Calculated properties

Calculations on Cu in the Σ11 (332) symmetric grain boundary with a [1$\bar{1}$0] tilt axis in bcc Mo (with 1.07 solute atoms per square nanometre) with RPBE (remark: the same calculation in r2SCAN missed its lab check) yield a minimum segregation energy over all sites, relative to the most stable bulk Mo site (negative if bound) of -0.89 eV.